First-principles data

formula, case, theory, average length of the stretching bonds [angstrom]
α-cristobalite SiO₂(101) with a single-silanol density of 4.9 nm⁻², "band of the O-H stretch of hydrogen-bonded OH bonded to Si (one mode per cell) at the reacting site before the step Zn-O-H* + HfCl4 → Zn-O-HfCl3* + HCl (earlier: ZnMe2 binds at O-H and loses Me as CH4, then H2O replaces the grafted group's Me with OH, releasing CH4), simulation cell of 1.6 nm²", rev-vdW-DF2, 1.013